With RPBE//rev-vdW-DF2, we obtain for surface dissociation of AlH₂(acac)* into AlH₂* and acac* on Al-terminated NiAl(100) (acac: acetylacetonate) (remark: this method puts whole depositions too far uphill; a bond is so stretched that an adsorbate may be little more than its pieces) an energy of reaction with all species adsorbed separately of 0.09 eV. With LAK ΔSCF on r²SCAN geometries, we obtain for a Zn atom (with a share of the trapped electrons; neighbours O at 1.91, 1.99 and 1.99 Å; nearest metal In at 2.62 Å; 4.74 Å from the defect) at interstitial H (charge -1; as a hydroxyl; nearest metals Zn at 2.3 Å, Zn at 2.5 Å, Zn at 2.7 Å, In at 2.7 Å and In at 2.7 Å) in amorphous In-Zn oxide (In:Zn = 1:3) (remark: not checked against measurements; a learned potential made the glass; it may ionize in a larger cell; metals trap two of the electrons, and in HSE06 such forms are almost never as stable as charge +1; without the cell's charged background, about 0.2 eV higher per unit of positive charge) a Zn 2p core-level shift (CLS) from the mean Zn binding energy in the pristine film of -0.06 eV. Calculations on the reaction O-H* + Si2Cl6 → O-Si(SiCl3)Cl2* + HCl (first ligand exchange; SiCl3 = trichlorosilyl) on dried amorphous SiO2, with strained, exposed Si and 1.4 free OH per nm² (1.45 nm² supercell) with transition-state theory on RPBE//r²SCAN+rVV10 (remark: r2SCAN+rVV10 missed its lab check on barriers; one patch of a glass that a learned potential made) yield a base-10 logarithm of the forward reaction rate (s⁻¹ per vacant site) for the gaseous reactant at 1 Torr and 100 °C of -22.6, a base-10 logarithm of the forward reaction rate (s⁻¹ per vacant site) for the gaseous reactant at 1 Torr and 200 °C of -18.1, a base-10 logarithm of the forward reaction rate (s⁻¹ per vacant site) for the gaseous reactant at 1 Torr and 300 °C of -15.1 and a base-10 logarithm of the forward reaction rate (s⁻¹ per vacant site) for the gaseous reactant at 1 Torr and 400 °C of -13.0. With HSE06, we obtain for the silicon-calcium pair (Si_Al–Ca_Al) in AlN (charge +1, spin 1/2, about C1 symmetry, nucleus: Al with 4 N at 1.86 to 1.90 Å, 1.9 Å from the atom with the most spin, the lower in isotropic coupling's size of 2 such) (remark: the isotropic part lacks core polarization) a ²⁷Al isotropic hyperfine coupling constant of -27.3 MHz and a ²⁷Al dipolar hyperfine coupling b (A∥ = a_iso + 2b) of 0.81 MHz. Calculations on an added Se atom (bonded to 1 N at 1.93 Å and 2 Si at 2.34 to 2.72 Å; 5.3 Å into the amorphous Si3N4 from the interface) at an N dangling bond (backed by two Si) with Se in place of the N (charge +2; 5.3 Å into the amorphous Si3N4 from the interface) in a stack of SiO₂/Si₃N₄ interface with r²SCAN ΔSCF on HSE06 geometries (remark: atoms' shifts narrowly missed their lab check; one small model of the interface; a final state kept from drawing electrons into an empty level) yield a Se 3d binding energy measured from the amorphous Si₃N₄ valence-band maximum minus that of gaseous H₂Se measured from the vacuum level of -6.32 eV. With optB88-vdW//rev-vdW-DF2, we obtain for Al(acac)(CH₃)₂ → Al(acac)(CH₃) + CH₃, all adsorbed on Mo(321) (acac: acetylacetonate) (remark: the same calculation in rev-vdW-DF2 missed its lab check) a barrier height from the adsorbed reactant to the transition state of 0.17 eV and an Ea,app (from the gas-phase reactant) of -3.30 eV. With r²SCAN with semicore states, we obtain for an O atom (bonded to 3 In at 2.08 to 2.26 Å) in amorphous In-Ga-Zn-O (In:Ga:Zn = 3:2:1) (defect-free, melt-quenched sample 7) (remark: such values missed their lab check; a learned potential made the glass) an oxygen-17 quadrupolar coupling C_Q of 5.64 MHz. With LAK on r²SCAN geometries, we obtain for an O atom (bonded to 2 Ga and 1 Zn; 2.75 Å from the defect) at an O vacancy holding one H (charge +1; as H on metal; the missing O was bonded to 2 Ga and 1 Zn; nearest metals Zn at 1.9 Å, Ga at 2.0 Å, Ga at 2.4 Å, Zn at 3.2 Å and Ga at 3.3 Å) in amorphous Ga-Zn-O with Ga:Zn = 1:2 (remark: such values missed their lab check; a learned potential made the glass; the sign means little, as η is near 1) an oxygen-17 quadrupolar coupling C_Q of -5.28 MHz. Calculations on the band of the rock of CH3 bonded to Si (the highest in wavenumber of 3 such; 3 modes per cell) at the reacting site after the step SiMe3(NMe2) → SiMe3* + NMe2* on p(2×2) asymmetric-dimer phase of bare Ge(100) (cell area 1.3 nm²) with rev-vdW-DF2 (remark: not checked against measurements; the product may have lower forms) yield a surface-normal component of the infrared intensity per cell of 52 km/mol. Calculations on a C atom (bonded to H and 2 C, and to Ti of the surface; one of 4 alike) of intact adsorbed HfCp(NMe2)3 on bare C54-TiSi2(001) (coverage 0.64 per nm²) with RPBE ΔSCF on r²SCAN+rVV10 geometries (remark: not checked against measurements; the thin slab distorts; the surface is metastable, as it has a lower form; partly dissociated, with a bond stretched by over 18%; at best metastable, as a reacted form is lower) yield a core-level C 1s binding-energy shift (relative to C bonded to H, 2 C and Hf in gaseous HfCp(NMe2)3, after adding the adsorbate-free surface's work function) of -1.66 eV. Calculations on titanium-site nickel in rutile (TiO₂) (charge +2, spin 1, about Cs symmetry, nucleus: O with 3 Ti at 1.88 to 2.13 Å, 2.74 Å from the atom with the most spin) with HSE06 (remark: a lower, rearranged state exists; the ground state is unsure) yield an atomic p spin population ρp (PAW sphere) of 0.045 electrons. With B3LYP-D4/C-PCM with 12 explicit outer waters, we obtain for the aqueous species Mn(C₃H₃O₄)(H₂O)₄⁺ (octahedral, sextet, ligand bound by 2 carboxyl O, protonated at carboxyl O; ligand, in any protonation state: malonate) an average bond distance between Mn and the carboxyl O of the ligand of 2.176 Å, a mean manganese–oxygen distance for inner-sphere water ligands of 2.236 Å, a hydrogen-bond number NHB (donor: solute, acceptor: outer waters) of 9 and a number of hydrogen bonds donated to the solute by outer-shell water molecules of 6. Calculations on the vacancy-beryllium pair (Va_As–Be_Ga) in GaAs (net spin moment of 1 μB for the +1 charge state and 0 μB for the 0, metastable (not ground-state) structure at +1 and 0) with r2SCAN (remark: one charge is never the lowest (negative U); one vibration describes it poorly; one charge would lose its carrier to a band; from an extrapolated curve; such values missed their lab check) yield a Huang–Rhys factor on the q = +1 potential energy surface, starting from the q = 0 structure of 68. With PBEsol, we obtain for Ni diffusion along the [12̄10] symmetric tilt boundary with a (101̄2) boundary plane in hcp Ru (remark: the same calculation in r2SCAN missed its lab check) an energy difference between substitutional Ni and the most stable state of Ni there of 0.00 eV, a relative stability of the Ni_Ru–V_Ru pair (energy above the most stable Ni state there) of 1.52 eV and a ΔE of the Ni interstitial or interstitialcy vs. the most stable Ni configuration there of 3.40 eV. Calculations on an ordered monolayer of the amine C6H7N (R-NH2 → RNH2*, R = phenyl) on pristine (100) face of ZrN (Γ = 3.18 molecules nm⁻², 1/cell) with optB88-vdW on rev-vdW-DF2 geometries (remark: not checked against measurements) yield a SAM formation energy per molecule vs the unfunctionalized surface and gas-phase precursor (negative if exothermic) of -1.42 eV. Calculations on the reaction Al(hfac)I* → AlI* + hfac* on Al/Cu-terminated η2-CuAl(001) (axes b < c < a) (hfac: hexafluoroacetylacetonate) with rev-vdW-DF2 (remark: this method puts whole depositions too far uphill) yield an energy of reaction with all species adsorbed separately of 0.86 eV.